Simulation summary

Fe3O2F4 in #12 | r²SCAN+U | elastic constant C46: 0.9 GPa
SrAu2InGa in I-4m2 | r²SCAN | elastic constant C11: 85.8 GPa | elastic constant C12: 54.0 GPa | elastic constant C13: 66.1 GPa | elastic constant C33: 99.1 GPa | elastic constant C44: 25.6 GPa | elastic constant C66: 19.6 GPa
YPdP in #62 | r²SCAN | elastic constant C44: 74.1 GPa | elastic constant C55: 60.0 GPa | elastic constant C66: 75.9 GPa
ZnInAlTe3Se in #1 | r²SCAN+rVV10 | elastic constant C11: 54.9 GPa | elastic constant C12: 32.0 GPa | elastic constant C13: 26.4 GPa | elastic constant C22: 52.9 GPa | elastic constant C23: 26.2 GPa | elastic constant C33: 52.1 GPa
CaZnGe2N4 in #82 | r²SCAN | elastic constant C16: -0.2 GPa
Ni2AuIn in #123 | r²SCAN | elastic constant C11: 244 GPa | elastic constant C12: 114 GPa | elastic constant C13: 140 GPa | elastic constant C33: 202 GPa | elastic constant C44: 94.4 GPa | elastic constant C66: 63.6 GPa
La2Mg4CoPt in #38 | r²SCAN | elastic constant C44: 27.6 GPa | elastic constant C55: 30.4 GPa | elastic constant C66: 51.1 GPa
Ag2NbVS4 in #187 | r²SCAN | elastic constant C11: 136 GPa | elastic constant C12: 25.3 GPa | elastic constant C13: 50.0 GPa | elastic constant C33: 302 GPa | elastic constant C44: 11.0 GPa
Sc6P5S in #12 | r²SCAN | elastic constant C46: 16.6 GPa
SrFeOS in #11 | r²SCAN | elastic constant C44: 23.1 GPa | elastic constant C55: 10.9 GPa | elastic constant C66: 71.7 GPa | elastic constant C15: 8.6 GPa | elastic constant C25: 5.7 GPa | elastic constant C35: 5.4 GPa
Fe6IrGa in #166 | r²SCAN | elastic constant C11: 324 GPa | elastic constant C12: 135 GPa | elastic constant C13: 90.7 GPa | elastic constant C33: 340 GPa | elastic constant C44: 55.4 GPa | elastic constant C14: -42.3 GPa
Sc3PtZn2 in #164 | r²SCAN | elastic constant C11: 184 GPa | elastic constant C12: 74.5 GPa | elastic constant C13: 52.7 GPa | elastic constant C33: 201 GPa | elastic constant C44: 40.4 GPa | elastic constant C14: 22.2 GPa
Sr2YCu2NbO8 in #123 | r²SCAN | elastic constant C11: 362 GPa | elastic constant C12: 116 GPa | elastic constant C13: 72.3 GPa | elastic constant C33: 188 GPa | elastic constant C44: 51.2 GPa | elastic constant C66: 102 GPa
Rh3PtGe4 in #6 | r²SCAN | elastic constant C11: 338 GPa | elastic constant C12: 127 GPa | elastic constant C13: 127 GPa | elastic constant C22: 205 GPa | elastic constant C23: 140 GPa | elastic constant C33: 259 GPa
Li3AlSiO5 in #33 | r²SCAN | elastic constant C11: 175 GPa | elastic constant C12: 60.7 GPa | elastic constant C13: 50.6 GPa | elastic constant C22: 146 GPa | elastic constant C23: 49.6 GPa | elastic constant C33: 171 GPa
La4AsNSe2 in P2/m | r²SCAN+rVV10 | elastic constant C46: 19.6 GPa